Simulation summary

Si$_{7}$C in #6, biaxially strained by +3% in the (100) plane; r2SCAN; maximum first-shell Si–neighbour separation r$_{max}$: 2.511 Å; (100) out-of-plane strain: -0.735 %
Pt$_{6}$Pd$_{2}$Si in #71, [010] axis strained uniaxially by -1%; r2SCAN; maximum first-shell Si–neighbour separation r$_{max}$: 2.733 Å; average strain perpendicular to the loading direction: 0.376 %
Pd$_{15}$Nb$_{2}$HfSi$_{3}$ in #65, [010] axis strained uniaxially by +0.8%; r2SCAN; maximum first-shell Si–neighbour separation r$_{max}$: 2.458 Å; average strain perpendicular to the loading direction: -0.266 %
β-ZrSi in Cmcm, -1% uniaxial strain along [001]; r2SCAN; maximum first-shell Si–neighbour separation r$_{max}$: 2.924 Å; average strain perpendicular to the loading direction: 0.294 %
barium orthosilicate (Ba$_{2}$SiO$_{4}$) in #11, biaxially strained by -3.6% in the (100) plane; HSE06; maximum first-shell Si–neighbour separation r$_{max}$: 1.640 Å; (100) out-of-plane strain: 3.483 %
PdYGeSi in #63, biaxially strained by +1% in the (010) plane; r2SCAN; maximum first-shell Si–neighbour separation r$_{max}$: 2.427 Å; (010) out-of-plane strain: -1.181 %
ZrTi2NiSi4 in Pm, -3.6% biaxial strain in the (001) plane; PBEsol; maximum first-shell Si–neighbour separation r$_{max}$: 2.887 Å; (001) out-of-plane strain: 7.638 %
ordered IrNiGe$_{1.5}$Si$_{0.5}$ in #6, biaxially strained by +1.5% in the (010) plane; r2SCAN; maximum first-shell Si–neighbour separation r$_{max}$: 2.504 Å; (010) out-of-plane strain: -1.689 %
ordered Sn$_{0.3}$Ge$_{0.4}$Si$_{0.3}$ in #44, biaxially strained by +0.75% in the (001) plane; HSE06; maximum first-shell Si–neighbour separation r$_{max}$: 2.588 Å; (001) out-of-plane strain: -0.567 %
Ge6Si5C3 in Cm, at 6 GPa; r2SCAN; maximum first-shell Si–neighbour separation r$_{max}$: 2.314 Å; volumetric strain: -4.716 %
Al8SiCN4S2 in Amm2; r2SCAN; maximum first-shell Si–neighbour separation r$_{max}$: 2.288 Å
ordered NiSi$_{0.25}$Ge$_{0.75}$ in #6, biaxially strained by -1.5% in the (010) plane; r2SCAN; maximum first-shell Si–neighbour separation r$_{max}$: 2.409 Å; (010) out-of-plane strain: 1.847 %
Pd$_{3}$Si$_{4}$ in #12, biaxially strained by -1% in the (001) plane; r2SCAN; maximum first-shell Si–neighbour separation r$_{max}$: 2.771 Å; (001) out-of-plane strain: 1.230 %
GeCl$_{3}$F$_{3}$Si in #12, pressure: 4 GPa; HSE06+D3; maximum first-shell Si–neighbour separation r$_{max}$: 1.995 Å; volumetric strain: -22.81 %
ordered PdSi$_{2.5}$Ge$_{0.5}$P$_{2}$ in #1, [010] axis strained uniaxially by -3%; HSE06; maximum first-shell Si–neighbour separation r$_{max}$: 2.457 Å; average strain perpendicular to the loading direction: 0.851 %
Si4CSn3 in Pmm2, -1% biaxial strain in the (001) plane; r2SCAN; maximum first-shell Si–neighbour separation r$_{max}$: 2.549 Å; (001) out-of-plane strain: 0.805 %